Calculated properties

tetragonal TaNb7(100) slab [I4/mmm], 9.2 Å film | PBEsol | electron work function: 4.6 eV
fluorite-type PtSn2(110) slab [Fm-3m], 11.4 Å film | r2SCAN+SOC | electron work function: 4.6 eV
rhombohedral CaPdCuZn(11-20) slab [R3m], 4.3 Å film | r2SCAN+D3(BJ) | electron work function: 3.9 eV
Hf2CuGa [Fm-3m], (110) surface, 9.2 Å film | r2SCAN+D3(BJ)+SOC | electron work function: 4.3 eV
Mo2SSeTe2, substitutional chlorine on the selenium site in a sheet, 1 in 6 | r2SCAN (remark: doubtful) | electron work function: 4.0 eV
orthorhombic LaIrIn2(001) slab [Cmcm], 8.1 Å film | rev-vdW-DF2 | electron work function: 3.9 eV
tetragonal LaRh4Sn6(001) slab [I-42m], 4.8 Å film | HSEsol | electron work function: 4.6 eV
Ti2Ag3 [P4/nmm], (110) surface, 4.7 Å film | PBEsol+SOC (remark: doubtful) | electron work function: 4.3 eV
rhombohedral Mo2Ru5(0001) slab [R-3m], 15.5 Å film | r2SCAN+D3(BJ)-ATM+SOC | electron work function: 4.7 eV
tetragonal Ir4Rh4Ni(100) slab [I4/mmm], 8.0 Å film | HSE06 | electron work function: 4.5 eV
tetragonal IrPt4Pd3(100) slab [I4/mmm], 9.7 Å film | LDA | electron work function: 5.7 eV
Mg2Ru2Sn, (100) thin film, about 10 Å thick (on the ordered crystal's own axes), with Zn for the outermost Mg | r2SCAN (remark: doubtful: the cells may be in different spin or electronic states, so their differences needn't come from the stated change) | electron work function: 4.3 eV
Ti5Co4Cu [P4/mmm], (110) surface, 8.3 Å film | LDA | electron work function: 3.9 eV
Mn3Co [Fm-3m], (110) surface, 6.0 Å film | r2SCAN+rVV10 | electron work function: 4.3 eV
TiFe2Si [Fm-3m], (110) surface, 8.0 Å film | LDA | electron work function: 4.7 eV
monoclinic Ir2O2F3(110) slab [C2/c], 8.7 Å film | PBEsol | electron work function: 5.6 eV
monoclinic Mg4Co(001) slab [C2/c], 3.9 Å film | HISS (remark: doubtful) | electron work function: 3.3 eV
hcp Au(11-20) slab, 8.5 Å film | BLYP | electron work function: 4.8 eV [experimental value: Au (phase not stated): work function = 4.89 eV (average over surfaces)]
tetragonal Y3Ru2Ni(101) slab [P4/mmm], 9.6 Å film | LDA | electron work function: 3.5 eV
rhombohedral V6WO12(10-11) slab [R-3], 11.2 Å film | PBEsol | electron work function: 4.2 eV
Ir2Pt [P-3m1], (0001) surface, 20.0 Å film | rev-vdW-DF2 | electron work function: 5.9 eV
tetragonal ZrS(100) slab [P4/nmm], 12.5 Å film | HSE06 | electron work function: 3.2 eV
RhPd, (11-20) thin film, about 10 Å thick, with Au for the outermost Pd | PBEsol | electron work function: 5.1 eV
trigonal Mo2C(10-10) slab [P-31m], 18.0 Å film | r2SCAN+SOC | electron work function: 4.4 eV [experimental value: Mo2C (phase not stated): work function = 4.74 eV]
WCo2Ni, (100) thin film, about 9 Å thick ({110} on the underlying tetragonal axes), with Ir for the outermost Co | r2SCAN | electron work function: 5.1 eV
HfPo [P63/mmc], (11-20) surface, 5.6 Å film | r2SCAN | electron work function: 3.7 eV
tetragonal ScHf4Rh5(110) slab [P4/mmm], 6.9 Å film | r2SCAN+SOC | electron work function: 4.1 eV
monoclinic AgCuO2(010) slab [P21/c], 4.9 Å film | LDA | electron work function: 5.5 eV
trigonal MgLaPd2Ge2(10-10) slab [P-3m1], 3.7 Å film | v2-sregTM | electron work function: 4.2 eV
Ba2MgAu6Al, (11-20) thin film, about 10 Å thick (on the ordered crystal's own axes), with Cu for the outermost Au | HSE06 | electron work function: 3.7 eV
hexagonal Mg6AuBi2(10-10) slab [P-62m], 13.2 Å film | HSE06 (remark: doubtful) | electron work function: 3.7 eV
tetragonal Ti3MnPd4(110) slab [P4/mmm], 10.9 Å film | PBEsol | electron work function: 4.5 eV